Computed values

formula; symmetry; case; method; result
4H-SiC with aluminum and germanium doping concentrations of 10^19.6 and 10^19.8 cm^-3, respectively, grown at 1525 °C and anion share 1; -; -; VASP (PBEsol); "log10 of the holes per cm³ 18.86; acceptor level 0.160 eV; supersaturation -0.107 eV"
Be3 Br2 Te2; I-42d, tetragonal; lithium on the beryllium site (Li_Be); r²SCAN+rVV10, against HSE06's band edges; "dopant acceptor level above the valence-band top 0.69 eV; defect's deepest level, from the nearer band edge 0.69 eV"
HfPtGe; Pnma; -; DFT (r2SCAN); computed band gap 0.00 eV
rubidium tin oxide (Rb2Sn2O3); Cmcm, orthorhombic; -; DFT (r2SCAN); "density 4.65 g/cm³; energy above competing phases -62 meV/atom; cohesive energy 3.93 eV/atom"
Ca1 O6 Sr2 Te1; R-3, rhombohedral; -; DFT (PBEsol); net magnetic moment 0.00 μB/atom
Cs4 Ge1 O4; C2/c, monoclinic; -; B3LYP; volume 25.8 Å³/atom
Si: the Si(001) surface with 1 B, 1 Ge and 1 Si added, structure 0cf4b2; -; -; our DFT code (PBEsol); energy from the start -1.37 eV
cubic Laves phase NaPt2; -; -; DFT (r2SCAN); formation energy -0.44 eV/atom
potassium copper chloride (K2CuCl3); Cmcm, orthorhombic; -; rev-vdW-DF2; "density 2.76 g/cm³; energy above competing phases 25 meV/atom"
Pd/Pt/Au(111) surface (T = 200 °C); -; -; RPBE; "d-band centre -1.58 eV; lowest exchange energy with the second layer -0.06 eV"
RhAuZn2; I4/mmm; -; DFT (r2SCAN); formation energy -0.35 eV/atom
Be9 Br2 Se2 Te6; Pmm2, orthorhombic; -; DD-r²SCANH with spin-orbit coupling; computed band gap 2.75 eV